Calculated properties

Within r2SCAN+rVV10, K3La2TbSe6 (space group C2/m) is found to have an electron effective mass m* of 0.62 mₑ.
Within r2SCAN+rVV10, C28H20N4O10 (space group P-1) is found to have an electron effective mass m* of 13.00 mₑ.
Bi5Os2O12 (space group C2/m) was studied in DFT (r2SCAN), where its electron effective mass m* equals 13.00 mₑ.
Within DFT (r2SCAN), Sr5Cu2N4 (space group P4/ncc) is found to have an electron effective mass m* of 0.68 mₑ.
Within r2SCAN+rVV10, K2AgYCl6 (space group P21/c) is found to have an electron effective mass m* of 0.99 mₑ.
scandium(III) sulfide (Sc2S3) (space group C2/m) was studied in DFT (r2SCAN), where its electron effective mass m* equals 0.50 mₑ.
struvite-(K) (KMgPO4·6H2O) was studied in r2SCAN+rVV10, where its electron effective mass m* equals 0.52 mₑ.
Within r2SCAN+rVV10, NaNp2Cl8 (space group P-1) is found to have an electron effective mass m* of 14.00 mₑ.
Within r2SCAN+U, chromium(II) phosphate (Cr3(PO4)2) (space group P-1) is found to have an electron effective mass m* of 15.00 mₑ.
Within r2SCAN+rVV10, Ba4SiP4 (space group P42/nmc) is found to have an electron effective mass m* of 0.55 mₑ.
Within DFT (r2SCAN), AuGe(PO4)2 (space group C2/m) is found to have an electron effective mass m* of 4.50 mₑ.
Pb2CuNpS5 (space group Cmc21) was studied in DFT (r2SCAN), where its electron effective mass m* equals 3.20 mₑ.
Within DFT (r2SCAN), ordered AgTa0.5Nb0.5O3 (space group P4/mmm) is found to have an electron effective mass m* of 0.48 mₑ.
Within DFT (r2SCAN), Na2Mo4O13 (space group P-1) is found to have an electron effective mass m* of 1.90 mₑ.
LiWP2O7 (space group P21) was studied in r2SCAN+U, where its electron effective mass m* equals 0.52 mₑ.
PH4Br (space group P4/nmm) was studied in r2SCAN+rVV10, where its electron effective mass m* equals 0.48 mₑ.
Within DFT (r2SCAN), PtSiP (space group Pbca) is found to have an electron effective mass m* of 1.10 mₑ.
C21H14O2Se (space group P1) was studied in r2SCAN+rVV10, where its electron effective mass m* equals 11.00 mₑ.
ordered Sr3.5Ca0.5PtO6 (space group R32) was studied in DFT (r2SCAN), where its electron effective mass m* equals 3.80 mₑ.
Within DFT (r2SCAN), KAsClF3 (space group P-1) is found to have an electron effective mass m* of 6.40 mₑ.
Within r2SCAN+rVV10, C6H12MnN8O2 (space group C2/c) is found to have an electron effective mass m* of 5.70 mₑ.
Within r2SCAN+rVV10, ordered Mg0.125Cd0.875Te (space group F-43m) is found to have an electron effective mass m* of 0.11 mₑ.
CsIrTeO6 (space group Imma) was studied in DFT (r2SCAN), where its electron effective mass m* equals 1.00 mₑ.
Within r2SCAN+rVV10, C12H13NO5 (space group P-1) is found to have an electron effective mass m* of 5.10 mₑ.